rMS-RPBEl gives the Vac_Ti^{×} defect in AlNbTiN in P-6m2 (32-atom simulation cell, with respect to the elemental phases) (remark: doubtful: it includes the strain energy of another functional's geometry) a formation energy of 2.94 eV.

r2SCAN+SOC predicts that the Vac_Hf^{×} defect (site 1 of 3) in Zr3Hf3CN5 in P3m1 (36-atom simulation cell, with respect to the elemental phases) (remark: doubtful) has a formation energy of 2.91 eV.

SevenNet-0 (machine-learned potential) predicts that the Vac_Hf^{×} defect in Al3AuNiPdHf3 in P3 (27-atom simulation cell, with respect to the elemental phases) has a formation energy of 2.06 eV.

r2SCAN gives the Se_Te^{×} defect in ordered InTe0.5Se0.5 in R-3m (28-atom simulation cell, with respect to the elemental phases) a formation energy of -0.30 eV.

HSE06 predicts that the Hf_Ti^{×} defect (site 1 of 4) in NbTi4HfN6 in P3m1 (48-atom simulation cell, with respect to the elemental phases) (remark: doubtful: it includes the strain energy of another functional's geometry) has a formation energy of 0.21 eV.

PBEsol predicts that a neutral Mg vacancy (next to 3 Se and 1 Te) in MgCd3Se2Te2 in P3m1 (48-atom cell, from the pure elements) has a formation energy of 4.31 eV.

r2SCAN predicts that the Vac_Ta^{×} defect (next to 3 Al, 12 Mn and 1 Ta) in AlMn8CrTa2 in P3m1 (36-atom simulation cell, with respect to the elemental phases) (remark: doubtful) has a formation energy of 3.11 eV.

PET-MAD-S 1.6 (machine-learned potential) gives the Vac_As^{×} defect in GaIn5P4As2 in P-4m2 (24-atom simulation cell, with respect to the elemental phases) a formation energy of 2.34 eV.

r2SCAN predicts that a neutral Au vacancy in Zr3Pt2AuAl3 in P31m (54-atom cell, from the pure elements) has a formation energy of 2.72 eV.

optB88-vdW predicts that a neutral As vacancy (site 4 of 5) in Ga3Al3NAs5 in Pm (24-atom cell, from the pure elements) (remark: doubtful: it includes the strain energy of another functional's geometry) has a formation energy of 2.10 eV.

PBEsol predicts that the In_Pd^{×} defect (site 3 of 5) in InPd12Sb3 in P4/mmm (32-atom simulation cell, with respect to the elemental phases) has a formation energy of 1.41 eV.

PBEsol gives the Vac_Zn^{×} defect (site 2 of 4) in Zn4CdMgS6 in P3m1 (36-atom simulation cell, with respect to the elemental phases) (remark: doubtful) a formation energy of 4.21 eV.

LDA gives the Vac_Na^{×} defect in NaRb2AsF6 in Fm-3m (40-atom simulation cell, with respect to the elemental phases) (remark: doubtful: it includes the strain energy of another functional's geometry) a formation energy of 4.70 eV.

PBEsol gives the Vac_Ba^{×} defect (next to 2 S, 3 Se and 1 Te) in Ba6SSe3Te2 in C2/m (36-atom simulation cell, with respect to the elemental phases) a formation energy of 6.41 eV.

r2SCAN predicts that a neutral Hg-on-S antisite (site 1 of 4) in Hg2Zn5S4Se3 in Cm (42-atom cell, from the pure elements) has a formation energy of 4.46 eV.

r2SCAN+D3(BJ) gives the Va_S^{×} defect (site 4 of 4) in TaMo2VS8 in P-6m2 (36-atom simulation cell, with respect to the elemental phases) (remark: doubtful: it includes the strain energy of another functional's geometry) a formation energy of 1.52 eV.

r2SCAN+SOC gives a neutral H interstitial in Ba2Rh in P-3m1 (36-atom cell, Rh-rich) (remark: doubtful: it includes the strain energy of another functional's geometry) a formation energy of -0.83 eV.

HSE06 predicts that the Vac_Zn^{×} defect (9-fold site) in Al7Zn4Y3 in P-1 (28-atom simulation cell, with respect to the elemental phases) (remark: doubtful: it includes the strain energy of another functional's geometry) has a formation energy of 1.07 eV.

HSE06 predicts that the Vac_Co^{×} defect (next to 6 Co, 2 Ru and 4 Ta) in Co3Ru3Ta2 in P4mm (32-atom simulation cell, with respect to the elemental phases) (remark: doubtful: it includes the strain energy of another functional's geometry) has a formation energy of 1.96 eV.

HSE06 predicts that the Vac_Sr^{×} defect (site 1 of 2) in Ru2Sr3LiO9 in P-3 (45-atom simulation cell, with respect to the elemental phases) (remark: doubtful: it includes the strain energy of another functional's geometry) has a formation energy of 7.02 eV.

PBEsol predicts that the As_Al^{×} defect (site 1 of 3) in Al3Ga4AsSb6 in P1 (42-atom simulation cell, with respect to the elemental phases) has a formation energy of 1.40 eV.

LDA gives a neutral As-on-Sn antisite in CdSnAs2 in P-4m2 (32-atom cell, from the pure elements) (remark: doubtful) a formation energy of 1.06 eV.

HSE06 gives the Vac_Se^{×} defect (site 5 of 5) in Zn5CdSSe5 in P3m1 (36-atom simulation cell, with respect to the elemental phases) (remark: doubtful: it includes the strain energy of another functional's geometry) a formation energy of 3.58 eV.

LDA gives the F_i^{×} defect in CsGeO6I in P312 (27-atom simulation cell, with respect to the elemental phases) (remark: doubtful: it includes the strain energy of another functional's geometry) a formation energy of 0.14 eV.

SevenNet-0 (machine-learned potential) predicts that a neutral N-on-Cl antisite in BaN3Cl in P21/m (30-atom cell, from the pure elements) has a formation energy of 6.39 eV.

HSE06 gives the Vac_Sn^{×} defect in SnAl2O5 in Cmcm (48-atom simulation cell, with respect to the elemental phases) a formation energy of 11.28 eV.

SOGGA gives the Vac_N^{×} defect (3-fold site) in Fe2Sr2LiN3 in C2/c (32-atom simulation cell, with respect to the elemental phases) (remark: doubtful: it includes the strain energy of another functional's geometry) a formation energy of 2.71 eV.

r2SCAN gives a neutral Li interstitial in Li2PbF6 in R3 (36-atom cell, from the pure elements) a formation energy of -3.95 eV.

PBEsol predicts that a neutral N interstitial in Nb2MoRu in Fm-3m (32-atom cell, from the pure elements) has a formation energy of -0.49 eV.

MACE-MPA-0 (machine-learned potential) gives the Va_Te^{×} defect (site 1 of 4) in VTe2 in P-6m2 (36-site supercell, μ_Te at the Te-rich limit) (remark: doubtful: it includes the strain energy of another functional's geometry) a formation energy of 0.48 eV.

LDA gives a neutral P vacancy (3-fold site) in La2Ni3P4 in P-4m2 (36-atom cell, from the pure elements) (remark: doubtful: it includes the strain energy of another functional's geometry) a formation energy of 2.31 eV.

HSE06 predicts that the Mg_Au^{×} defect (site 3 of 3) in Au4MgSr2Ge3 in P-4m2 (30-atom simulation cell, with respect to the elemental phases) (remark: doubtful: it includes the strain energy of another functional's geometry) has a formation energy of 1.35 eV.